Simulation summary

[RPBE//rev-vdW-DF2] the reaction Ir(C2H4)2(Cp)* → Ir(cyclo[CCHCHCHCH])(C2H4)2* + H* on Ir(111) precovered with 5.6 CO per nm², 1.61 nm² cell (remark: any barrier to entering the layer is left out): transition-state energy referenced to the vapour-phase reactant = 1.44 eV
[harmonic transition-state theory on optB88-vdW//rev-vdW-DF2] reaction Al(dmap)I* → AlI* + dmap* on Al/Cu-terminated η2-CuAl(001) (axes b < c < a), dmap: 1-dimethylamino-2-propoxide (remark: the same calculation in rev-vdW-DF2 missed its lab check on barriers; DFT didn't follow the whole path): decadic logarithm of the forward rate coefficient in s⁻¹ at 200 °C = 2.0, decadic logarithm of the forward rate coefficient in s⁻¹ at 300 °C = 3.9, decadic logarithm of the forward rate coefficient in s⁻¹ at 400 °C = 5.2, log10 of the site-normalized backward rate constant in s⁻¹ at unit coverages, 300 °C = 7.5
[ωB97M-V/SMD//B3LYP-D4 with no outer waters] the aqueous conversion of [Fe(C2H8N2)3]³⁺ (octahedral, doublet, ligand bound by 6 amine N) to [Fe(C2H8N2)3]³⁺ (octahedral, sextet, ligand bound by 6 amine N), ligand, in any protonation state: ethylenediamine (remark: not checked against measurements): Gibbs energy change under standard-state conditions at 25 °C = 25.9 kJ mol⁻¹
[r2SCAN+rVV10] vitreous GeO2, reaction Ge-O + CH3OH → Ge-OCH3 + H-O of one molecule with one Ge-O bond, at one 1.76 Å bond picked as typical, with the attacked Ge bonded to 4 O, and the leaving O to 2 Ge at an angle of 116° to the bond, in the product (remark: a learned potential made the glass): r(Ge_attacked–O_leaving) = 2.35 Å, Ge(attacked)–O(molecule) distance = 1.79 Å, distance d(O–H) between the molecule's O and the H being transferred = 2.60 Å, O···H distance (leaving atom to transferred atom) = 0.97 Å
[optB86b-vdW on r2SCAN geometries] osmium (P6_3/mmc, #194), La diffusion via vacancies, on Os's site, paired with a vacancy of Os (remark: not checked against measurements; may not be converged with the cell's size): solute–vacancy binding energy (positive = attractive) = 2.46 eV
[LAK with a full core hole on r2SCAN geometries] amorphous oxide of Ga and Zn in the atomic ratio 1:1, O atom (of a hydroxyl; neighbours Ga at 1.88 Å (which has 4 O), Zn at 1.94 Å (4 O); H at 0.981 Å; 0.98 Å from the defect) at interstitial H (charge +1; as a hydroxyl; nearest metals Zn at 2.3 Å, Zn at 2.3 Å, Ga at 2.4 Å, Zn at 2.5 Å and Ga at 3.0 Å) (remark: such values missed their lab check; a learned potential made the glass): E_onset(with defect) − E_onset(without defect) for the same atom's O K-edge absorption = 2.07 eV, O K-edge XAS spectral centroid relative to that of the same atom in the absence of the defect = 1.30 eV
[r2SCAN on a learned potential's geometries] additional O atom in a-Ta50Si20N30, mean over cells (remark: a learned potential made the glass; too high, as those sites weren't relaxed in DFT): median relative energy of the remaining sites above the ground-state site = 2.30 eV
[r2SCAN on HSE06 geometries] alpha-quartz silicon dioxide, Cu–S complex (Cu(i)–S(O)), charge 0, spin 1/2, about C1 symmetry (remark: this charge is never the stable one): total net spin on copper atoms = 0.32 electrons, total net spin on oxygen atoms = 0.24 electrons, total net spin on sulfur atoms = 0.23 electrons, total net spin on silicon atoms = 0.20 electrons